PBEsol+SOC gives Nb3Si2 (space group #127) (+1.6% biaxial strain in the (100) plane) a density of states within about 0.2 eV of the Fermi level of 0.684 states/eV per atom.